Simulation summary

amorphous InGaZnO_x (In/Ga/Zn molar ratio 2/1/3), O atom (bonded to 2 In, 1 Ga and 1 Zn; 3.03 Å from the defect) at interstitial H (charge -1; as H on metal; nearest metals Zn at 1.7 Å, Zn at 1.7 Å, Zn at 2.5 Å, Zn at 2.7 Å and In at 3.0 Å) by r²SCAN (remark: such values missed their lab check; a learned potential made the glass; usually not the lowest form at this charge; includes a lasting rearrangement of the glass) -> ¹⁷O QCC (C_Q) 2.02 MHz, asymmetry parameter η of the electric field gradient tensor 0.63
pristine (110) facet of Ta, ordered monolayer of the alcohol C8H18O (R-OH → RO* + ½ H2, R = octyl), surface density 4.35 molecules per nm², 1 in each cell by r2SCAN+rVV10 on rev-vdW-DF2 geometries (remark: this kind of calculation missed its lab check; such changes were mostly too negative) -> coating-induced work function change -2.46 eV
bare GaAs (110) substrate, O atom (in H2O; bonded to 2 H, and to Ga of the surface; donating an H bond to O) of reacted H2O2 (split into H2O (on Ga) and O (on As and Ga)), adsorption density 0.74 nm⁻² by HSE06 ΔSCF on r2SCAN+rVV10 geometries (remark: not checked against measurements; other products may be lower) -> O 1s CLS vs. gaseous H₂O₂ (O site bonded to H and O) -2.43 eV
bond-breaking step that turns adsorbed SiF₂I₂ into adsorbed SiFI₂ plus fluorine adatom on Co/Si-terminated CoSi₂(110) by RPBE//rev-vdW-DF2 (remark: not checked against measurements) -> reaction energy at infinite separation of the adsorbed species -0.58 eV
amorphous InGaZnO_x (In/Ga/Zn molar ratio 3/1/1), O atom (bonded to 1 In, 1 Ga and 1 Zn; 2.90 Å from the defect) at an O vacancy holding one H (charge +1; as H on metal; the missing O was bonded to 4 In; nearest metals In at 2.1 Å, In at 2.2 Å, In at 2.6 Å, In at 2.6 Å and In at 3.7 Å) by HSE06 on r2SCAN geometries (remark: such values missed their lab check; a learned potential made the glass) -> ¹⁷O QCC (C_Q) 4.73 MHz
carbon (space group Fd3̄m, No. 227), Al-Al pair (Al_{C}–Al_{C}), charge +1, spin 1/2, about Cs symmetry, nucleus: C with 3 C at 1.49 to 1.63 Å and 2 Al at 1.79 to 2.26 Å, 4.17 Å from the atom with the most spin by r2SCAN on HSE06 geometries -> N↑ − N↓ in the atom's Voronoi cell 0.035 electrons
clean (110)-oriented AlSb surface, reaction Al(CH3)3(g) → Al(CH3)2* + CH3* (dissociative adsorption; Al(CH3)2 goes to the Sb atom and CH3 to the Al atom) at two bonded surface atoms (bare Al and bare Sb), periodic surface cell, 1.61 nm² by HSE06-D3(BJ)//r2SCAN+rVV10 (remark: r2SCAN+rVV10 missed its lab check on barriers) -> transition-state energy relative to the adsorbed state 0.14 eV, E_TS relative to separated reactants -1.24 eV, reverse barrier 0.41 eV
rutile germanium dioxide, Si-vacancy pair (Si_{Ge}–V_{O}), charge +1, spin 1/2, about C2v symmetry, nucleus: Ge with 6 O at 1.87 to 1.91 Å, 3.42 Å from the atom with the most spin, mean of 4 alike by HSE (remark: this charge is never the stable one; the isotropic part lacks core polarization) -> a_iso(⁷³Ge) -11.2 MHz, uniaxial part (A∥ − A_iso)/2 of the Ge-73 hyperfine tensor -0.30 MHz
Ti₂AlC (space group P6₃/mmc, No. 194), N bound to the C vacancy, N coordinated by 6 Ti by r²SCAN (remark: not checked against measurements) -> binding energy of interstitial nitrogen to the vacancy excluding ZPE (positive for attraction) 4.01 eV, interstitial N–vacancy binding energy including zero-point energy (positive = attractive) 4.01 eV
4H-silicon carbide (space group P6₃mc, No. 186), vanadium substitutional on Si complexed with the C vacancy, 4H polytype, charge -2, spin 1/2, on the hexagonal site of C and the quasi-cubic site of Si, about Cs symmetry, nucleus: Si with 4 C at 1.84 to 1.92 Å, 3.26 Å from the atom with the most spin, mean of 2 alike by PBEsol on HSE06 geometries -> N↑ − N↓ in the atom's Voronoi cell 0.011 electrons
amorphous carbon-doped silicon oxide (SiCOH) with a methyl/Si molar ratio of unity (represented by Si₂₂C₂₂O₃₃H₆₆), reaction Si-CH3 + H2S → Si-SH + CH4 of one molecule with one Si-CH3 bond, averaged over 3 representative bonds by rev-vdW-DF2 on r2SCAN+rVV10 geometries (remark: barely checked against measurements; the glass is a bond-switching model; probably about 0.2 eV too low, to judge by coupled cluster on molecules) -> reaction barrier measured from the free molecule and the empty glass 2.31 eV, ΔE‡ relative to the molecule's lowest minimum beside the bond 2.51 eV
ring-opening step cyclo[C(CH₃)(NCH₃)N(CH₃)Si]* -> SiC(CH₃)(NCH₃)₂* on the Co(0001) surface by RPBE//rev-vdW-DF2 (remark: an earlier saddle may be higher; only an estimate, as no saddle converged) -> intrinsic activation energy of the surface step, from the adsorbed reactant 0.92 eV